Simulation summary

Q: What does harmonic transition-state theory on RPBE//rev-vdW-DF2 give for the reaction AlH(hfac)* → Al(hfac)* + H* on Ir(111) (hfac: hexafluoroacetylacetonate) (remark: a bond is so stretched that an adsorbate may be little more than its pieces; no saddle was found on the path)?
A: The log10 of the forward rate constant in s⁻¹ (200 °C) is 11.7, the log10 of the forward rate constant in s⁻¹ (300 °C) is 12.0 and the log10 of the forward rate constant in s⁻¹ (400 °C) is 12.3.

Q: What does rev-vdW-DF2 give for the band of the symmetric C-H stretch of CH3 bonded to Si (2 modes per cell) at the reacting site after the step O-H* + SiMe3(NEt2) → O-SiMe2(NEt2)* + CH4 on Q³ α-cristobalite SiO$_2$(101) surface (4.9 SiOH nm⁻²) (A$_{cell}$ = 1.6 nm²) (remark: the product may have lower forms)?
A: The mean length of the stretching bonds is 1.103 Å.

Q: What does RPBE on rescaled r2SCAN geometries give for a S interstitial (S$_\text{i}$) in WC (P$\bar{6}$m2) (other low-energy position, S in place of a host C pushed off-site, S neighbors W ×6 and C ×9, S offset 0.05 Å from the nearest regular C lattice site) (remark: not checked against measurements)?
A: The relative energy (above r2SCAN's most stable site, which has S next to 6 W and 9 C, host C displaced off the lattice sites; without zero-point energy) is 0.15 eV.

Task: estimate the HSE06 on r2SCAN geometries result for the nearest metal to an H on metal at an O vacancy holding one H (charge -1; with two electrons trapped on metals) in amorphous oxide with a metal composition of In:Ga:Zn = 5:1:3 (remark: such values missed their lab check, which had only other elements; a learned potential made the glass; most sites may ionize in a larger cell; most sites are probably less stable than at charge +1).
Answer: size of the quadrupole coupling C_Q of ¹¹⁵In (mean over 5 sites where that is In) 271 MHz, size of the quadrupole coupling C_Q of ¹¹⁵In (lowest of 5 sites where that is In) 150 MHz, size of the quadrupole coupling C_Q of ¹¹⁵In (highest of 5 sites where that is In) 354 MHz and scatter (1σ) of the size of the quadrupole coupling C_Q of ¹¹⁵In (over 5 sites where that is In) 74 MHz

Task: estimate the r2SCAN with HSE06 band edges result for In substituting for Ti (In$_\text{Ti}$) in tetragonal perovskite BaTiO$_3$ (remark: the perfect host is probably unstable at 0 K; this method missed its lab check).
Answer: highest stable charge 1 e and lowest stable charge -1 e

Q: What does HSE06 ΔSCF on r2SCAN+rVV10 geometries give for a Cl atom (bonded to Ti, and to Hf of the surface; one of 2 alike) of intact adsorbed TiCl4 on fluorinated monoclinic HfO2(001), with 7.6 bridging F per nm² (coverage 0.95 per nm²) (remark: its lab check passed, but had no case like this; one of several forms of this termination; the surface is metastable, as it has a lower form)?
A: The core-level Cl 2p3/2 binding energy (from the vacuum level of the adsorbate-free surface, calibrated to one measured line) is 204.66 eV.

Q: What does r2SCAN+rVV10 give for SiH2(NHtBu)2 adsorbed on chlorinated rutile TiO2(110), with 2.6 terminal Cl and 2.6 bridging Cl per nm² (coverage 0.44 per nm², reacted: its Si on 1 O, rearranged, and in the adsorbate 1 Si-H bond opened and 1 N-H bond formed) (remark: not checked against measurements; depends on the slab's thickness; other products may be lower)?
A: The reactive adsorption energy from the gas (negative if exothermic) is -3.25 eV.

Task: estimate the harmonic transition-state theory on RPBE//rev-vdW-DF2 result for chd(ads) → cyclo[CH$_2$CHCHCHCHCH](ads) + H(ads) on O-precovered Mo(110) (10.7 O per nm²) (1.12 nm² cell, chd: 1,3-cyclohexadiene) (remark: the layer rearranges into a higher form than its reference, and a lower one may exist; the layer has a lower arrangement that the search missed; may be too fast, as any rise to the separated fragments isn't counted).
Answer: log10 of the forward rate constant in s⁻¹ (200 °C) 8.9, log10 of the forward rate constant in s⁻¹ (300 °C) 9.6 and log10 of the forward rate constant in s⁻¹ (400 °C) 10.0

Task: estimate the LC-ωPBE-D3(BJ)/SMD//B3LYP-D4 result for the silicon nitride wet-etch step in which aqueous F⁻ with NH$_4$⁺ breaks the Si-N bond of the model cluster Si(OH)$_2$F-NHSiH$_3$ (with 3 extra water molecules treated explicitly, 1 mol L⁻¹ preassembled etchant, via an associative pathway) (remark: this method missed its lab check).
Answer: Gibbs energy of the reactant complex relative to the separated reactants (25 °C) 12.3 kJ/mol, Gibbs energy of the first transition state relative to the separated reactants (Si-F forms, 25 °C) 29.2 kJ/mol, Gibbs energy of the first intermediate relative to the separated reactants (adduct, 25 °C) 5.2 kJ/mol, Gibbs energy of the second transition state relative to the separated reactants (H transfer, 25 °C) 28.3 kJ/mol, Gibbs energy of the second intermediate relative to the separated reactants (adduct, 25 °C) 17.5 kJ/mol and Gibbs energy of the third transition state relative to the separated reactants (Si-N breaks and H transfer, 25 °C) 22.0 kJ/mol

Q: What does LAK on r2SCAN geometries give for a Ga atom (bonded to 4 O at 1.80 to 1.88 Å) in amorphous Ga-Zn mixed oxide with a molar Ga-to-Zn ratio of 1:1 (pristine, quenched model 3) (remark: such values missed their lab check; a learned potential made the glass)?
A: The quadrupole coupling C_Q of ⁷¹Ga is 14.0 MHz.

Task: estimate the r2SCAN ΔSCF on r2SCAN+rVV10 geometries result for an I atom (bonded to Hf, and to Zr of the surface; I-Hf 2.93 Å, I-surface Zr 3.20 Å) of intact adsorbed HfI4 on clean monoclinic ZrO$_2$($\bar{1}$11) surface (adsorbed at an areal density of 0.75/nm²) (remark: its lab check passed, but had no case like this).
Answer: core-level I 3d5/2 binding energy (from the vacuum level of the adsorbate-free surface, calibrated to one measured line) 623.99 eV

Q: What does r²SCAN give for an N vacancy with added F near the interface of Al2O3 on Al0.25Ga0.75N(0001) (1.5 Å into the Al0.25Ga0.75N from interface 1, the Ga face, (0001), of Al0.25Ga0.75N against Al2O3) (remark: one site in one model; a metastable level in HSE06; the same calculation in HSE06 missed its lab check)?
A: The transition level above valence band of Al0.25Ga0.75N (+2/+1) is 2.20 eV and the transition level above valence band of Al0.25Ga0.75N (+1/0) is 1.61 eV.

Task: estimate the LAK on r2SCAN geometries result for an O atom (bonded to 2 In and 2 Zn at 1.95 to 2.21 Å) in amorphous In-Zn oxide (In:Zn = 1:3) (defect-free, quenched sample 5) (remark: such values missed their lab check; a learned potential made the glass).
Answer: quadrupole coupling C_Q of ¹⁷O 2.17 MHz

Q: What does PBEsol ΔSCF on r2SCAN+rVV10 geometries give for a surface Al atom (bonded to 3 O, and to Br of the adsorbate; 0.4 Å above the adsorbate-free surface's top heavy atom; one of 3 alike) beside intact adsorbed TiBr4 on pristine (0001) facet of α-phase Al$_2$O$_3$ (adsorbed at an areal density of 0.73/nm²) (remark: its lab check passed, but had no case like this; partly dissociated, with a bond stretched by over 18%; its calibration, in a metal, may not carry over)?
A: The core-level Al 2p3/2 binding energy (from the vacuum level of the adsorbate-free surface, calibrated to one measured line) is 78.78 eV.

Task: estimate the HSE06 ΔSCF on r2SCAN+rVV10 geometries result for a Hf atom (bonded to 3 N and 5 C) of intact adsorbed HfCp(NMe2)3 on bare GaAs(110) surface (adsorbed at an areal density of 0.74/nm²) (remark: its lab check passed, but had no case like this; its calibration, in a metal, may not carry over; less sure for a transition metal in a compound).
Answer: core-level Hf 4f7/2 binding energy (from the vacuum level of the adsorbate-free surface, calibrated to one measured line) 20.98 eV

Task: estimate the r2SCAN with semicore states result for a Ga atom (bonded to 4 O at 1.83 to 1.87 Å) (the lower in coupling of 2 such) in amorphous Ga-Zn oxide (Ga:Zn = 2:1) (defect-free, quenched sample 3) (remark: such values missed their lab check; a learned potential made the glass).
Answer: quadrupole coupling C_Q of ⁷¹Ga -18.2 MHz